Simulation summary

hydroxylated bixbyite Y2O3(111), with 3.1 bridging OH per nm², C atom (in CHO2; bonded to H and 2 O) of reacted HCOOH (split into CHO2 (on Y) and H (on O)), coverage 0.52 per nm² by HSE06 ΔSCF on r2SCAN+rVV10 geometries (remark: its lab check passed, but had no case like this; other products may be lower; less sure, as electrons probably drifted into a level that the hole pulls down) => C 1s BE (vs. E_vac of the adsorbate-free surface, one-point calibration to experiment) 293.02 eV
Ga2O3 (amorphous), O atom (neighbours Ga at 1.84 Å (which has 4 O), Ga at 1.86 Å (4 O), Ga at 1.98 Å (3 O); 2.16 Å from the defect) at an O vacancy (charge 0; the missing O was bonded to 3 Ga; nearest metals Ga at 1.4 Å, Ga at 1.6 Å, Ga at 2.3 Å, Ga at 3.1 Å and Ga at 3.6 Å) by HSE06 ΔSCF on r2SCAN geometries (remark: not checked against measurements; a learned potential made the glass) => ΔBE(O 1s) relative to the O mean in the defect-free film 0.78 eV
a-In-Ga-O (cation ratio In:Ga = 1:5), O atom (bonded to 3 Ga; 3.65 Å from the defect) at an O vacancy holding one H (charge -1; as H on metal; the missing O was bonded to 3 Ga; nearest metals Ga at 1.7 Å, Ga at 1.8 Å, Ga at 2.2 Å, In at 3.2 Å and Ga at 3.4 Å) by HSE06 on r2SCAN geometries (remark: such values missed their lab check; a learned potential made the glass; metals trap two of the electrons, and in HSE06 such forms are almost never as stable as charge +1) => ¹⁷O C_Q 5.17 MHz
Hf diffusion along the (11-21)[1-100] symmetric tilt grain boundary in hcp Ru by DFT (PBEsol) (remark: the same calculation in r2SCAN missed its lab check) => relative energy of substitutional Hf, referenced to the most stable Hf state there 0.00 eV, energy of the Hf_Ru–V_Ru pair relative to the most stable Hf state there 1.53 eV